Simulation summary

Q: What does r2SCAN+rVV10 give for monoclinic ordered Sr$_{0.5}$Ca$_{0.5}$LaS$_{2}$ [P2/m]?
A: The worst-axis ρ$_{0λ}$ is 25.9 ×10⁻¹⁶ Ω m².

Task: estimate the DFT (r2SCAN) result for monoclinic CoNi$_{3}$Pd$_{4}$ [C2/m].
Answer: worst-axis ρ$_{0λ}$ 9.22 ×10⁻¹⁶ Ω m² and spin polarization of the current 59 %

Q: What does DFT (r2SCAN) give for Ta5W4Pt [P4/mmm]?
A: The worst-axis ρ$_{0λ}$ is 20.0 ×10⁻¹⁶ Ω m².

Task: estimate the DFT (r2SCAN) result for orthorhombic CrMnAlB$_{2}$ [Amm2].
Answer: worst-axis ρ$_{0λ}$ 79.7 ×10⁻¹⁶ Ω m²

Task: estimate the DFT (r2SCAN) result for tetragonal TiNi$_{14}$Zn [P4/mmm].
Answer: worst-axis ρ$_{0λ}$ 14.0 ×10⁻¹⁶ Ω m² and spin polarization of the current 43 %

Q: What does DFT (r2SCAN) give for tetragonal Sr$_{2}$Pd$_{4}$GeSb$_{3}$ [P$\bar{4}$m2]?
A: The worst-axis ρ$_{0λ}$ is 25.8 ×10⁻¹⁶ Ω m².

Task: estimate the DFT (r2SCAN) result for orthorhombic Sc$_{5}$Sb$_{2}$As$_{2}$ [Cmce].
Answer: worst-axis ρ$_{0λ}$ 42.2 ×10⁻¹⁶ Ω m² and spin polarization of the current 26 %

Q: What does DFT (r2SCAN) give for monoclinic RhPt$_{2}$Bi$_{4}$ [C2/m]?
A: The worst-axis ρ$_{0λ}$ is 25.6 ×10⁻¹⁶ Ω m².

Task: estimate the DFT (r2SCAN) result for Mg2AgZn2 [C2/c].
Answer: worst-axis ρ$_{0λ}$ 13.8 ×10⁻¹⁶ Ω m²

Task: estimate the DFT (r2SCAN) result for monoclinic MgPd$_{3}$B [Cc].
Answer: worst-axis ρ$_{0λ}$ 26.0 ×10⁻¹⁶ Ω m²

Task: estimate the DFT (r2SCAN) result for rhombohedral CaY$_{2}$Au$_{4}$Zn [R$\bar{3}$m].
Answer: worst-axis ρ$_{0λ}$ 16.3 ×10⁻¹⁶ Ω m²

Task: estimate the DFT (r2SCAN) result for orthorhombic Mg$_{2}$Ag$_{5}$Ga [Pbam].
Answer: worst-axis ρ$_{0λ}$ 11.8 ×10⁻¹⁶ Ω m²

Task: estimate the DFT (r2SCAN) result for tetragonal Ca$_{2}$Rh$_{5}$Ga$_{2}$Sn [P4/mbm].
Answer: worst-axis ρ$_{0λ}$ 38.4 ×10⁻¹⁶ Ω m²

Q: What does DFT (r2SCAN) give for orthorhombic Pd$_{8}$Al$_{2}$Sn [Immm]?
A: The worst-axis ρ$_{0λ}$ is 15.5 ×10⁻¹⁶ Ω m².

Task: estimate the DFT (r2SCAN) result for orthorhombic Sr$_{2}$RhPdIn$_{4}$ [Amm2].
Answer: worst-axis ρ$_{0λ}$ 22.8 ×10⁻¹⁶ Ω m²

Q: What does r2SCAN+U give for rhombohedral Ni$_{2}$ScSnO$_{6}$ [R3]?
A: The worst-axis ρ$_{0λ}$ is 51.9 ×10⁻¹⁶ Ω m² and the spin polarization of the current is 100 %.

Task: estimate the DFT (r2SCAN) result for tetragonal Ni$_{6}$ZnIn [P4/mmm].
Answer: worst-axis ρ$_{0λ}$ 10.6 ×10⁻¹⁶ Ω m² and spin polarization of the current 18 %

Task: estimate the r2SCAN+rVV10 result for monoclinic ScTiTe$_{4}$ [P2/m].
Answer: worst-axis ρ$_{0λ}$ 45.0 ×10⁻¹⁶ Ω m²

Task: estimate the DFT (r2SCAN) result for monoclinic La$_{3}$Pd$_{8}$Ga$_{3}$ [C2/m].
Answer: worst-axis ρ$_{0λ}$ 31.5 ×10⁻¹⁶ Ω m²

Task: estimate the DFT (r2SCAN) result for tetragonal Y$_{2}$ScPt$_{7}$P$_{3}$ [I$\bar{4}$m2].
Answer: worst-axis ρ$_{0λ}$ 65.5 ×10⁻¹⁶ Ω m²

Q: What does r2SCAN+rVV10 give for monoclinic Ba$_{6}$Pd$_{2}$TlBr$_{3}$ [C2/m]?
A: The worst-axis ρ$_{0λ}$ is 198 ×10⁻¹⁶ Ω m².

Task: estimate the DFT (r2SCAN) result for orthorhombic VW [Imma].
Answer: worst-axis ρ$_{0λ}$ 8.30 ×10⁻¹⁶ Ω m²

Task: estimate the DFT (r2SCAN) result for hexagonal ordered V$_{2}$Ga$_{0.5}$Al$_{0.5}$N [P$\bar{6}$m2].
Answer: worst-axis ρ$_{0λ}$ 50.4 ×10⁻¹⁶ Ω m²

Task: estimate the DFT (r2SCAN) result for monoclinic Zr$_{2}$CrSi$_{2}$ [C2/m].
Answer: worst-axis ρ$_{0λ}$ 60.5 ×10⁻¹⁶ Ω m²

Task: estimate the DFT (r2SCAN) result for Bi6ZrO12 [R-3].
Answer: worst-axis ρ$_{0λ}$ 198 ×10⁻¹⁶ Ω m² and spin polarization of the current -90 %

Task: estimate the DFT (r2SCAN) result for hexagonal ScSe (scandium monoselenide) [P$\bar{6}$m2].
Answer: worst-axis ρ$_{0λ}$ 39.8 ×10⁻¹⁶ Ω m² and spin polarization of the current 0.0 %

Task: estimate the DFT (r2SCAN) result for rhombohedral Sc$_{4}$PdGaAl$_{2}$ [R$\bar{3}$m].
Answer: worst-axis ρ$_{0λ}$ 21.6 ×10⁻¹⁶ Ω m²

Task: estimate the DFT (r2SCAN) result for orthorhombic VMnCoIr [Pmmm].
Answer: worst-axis ρ$_{0λ}$ 18.0 ×10⁻¹⁶ Ω m² and spin polarization of the current 62 %

Q: What does DFT (r2SCAN) give for Sr2ZnGe3 [P63/mmc]?
A: The worst-axis ρ$_{0λ}$ is 305 ×10⁻¹⁶ Ω m².

Task: estimate the DFT (r2SCAN) result for hexagonal Sc$_{3}$Cu$_{3}$Ge$_{2}$Si [P$\bar{6}$2m].
Answer: worst-axis ρ$_{0λ}$ 79.1 ×10⁻¹⁶ Ω m²

Q: What does DFT (r2SCAN) give for hexagonal Y$_{2}$Ru$_{3}$Ir [P6$_{3}$/mmc]?
A: The worst-axis ρ$_{0λ}$ is 17.0 ×10⁻¹⁶ Ω m².

Q: What does DFT (r2SCAN) give for Th2Cd3Sn3 [Pmmm]?
A: The worst-axis ρ$_{0λ}$ is 16.1 ×10⁻¹⁶ Ω m².